First-principles data

When CsAgF2 (Cmcm) is calculated with r²SCAN, the main component V_zz of the EFG tensor at Cs is 3.02 ×10²¹ V/m², the asymmetry parameter η of the Cs EFG tensor is 0.25, the modulus of the cesium nuclear quadrupole coupling e²Qq/h is 0.251 MHz, the highest nuclear quadrupole resonance frequency of cesium is 0.053 MHz, the main component V_zz of the EFG tensor at Ag is 5.93 ×10²¹ V/m² and the asymmetry parameter η of the Ag EFG tensor is 0.69.
We ran r²SCAN on BiCuOS (C2221) and found that its main component V_zz of the EFG tensor at Bi is -17.0 ×10²¹ V/m², its asymmetry parameter η of the Bi EFG tensor is 0.12, its modulus of the bismuth nuclear quadrupole coupling e²Qq/h is 174 MHz, its highest nuclear quadrupole resonance frequency of bismuth is 28.9 MHz, its main component V_zz of the EFG tensor at S is 5.21 ×10²¹ V/m² and its asymmetry parameter η of the S EFG tensor is 0.67.
When MgTi2MnIr2Al2 (P-4m2) is calculated with r²SCAN, the main component V_zz of the EFG tensor at Mg is -0.04 ×10²¹ V/m², the main component V_zz of the EFG tensor at Ti is 0.98 ×10²¹ V/m², the asymmetry parameter η of the Ti EFG tensor is 0.88, the modulus of the titanium nuclear quadrupole coupling e²Qq/h is 5.85 MHz, the highest nuclear quadrupole resonance frequency of titanium is 1.15 MHz and the main component V_zz of the EFG tensor at Mn is -0.17 ×10²¹ V/m².
When RhPdZnGa (P4mm) is calculated with r²SCAN, the main component V_zz of the EFG tensor at Pd is -2.76 ×10²¹ V/m², the asymmetry parameter η of the Pd EFG tensor is 0.00, the modulus of the palladium nuclear quadrupole coupling e²Qq/h is 44.1 MHz, the highest nuclear quadrupole resonance frequency of palladium is 13.2 MHz, the main component V_zz of the EFG tensor at Zn is 1.00 ×10²¹ V/m² and the asymmetry parameter η of the Zn EFG tensor is 0.00.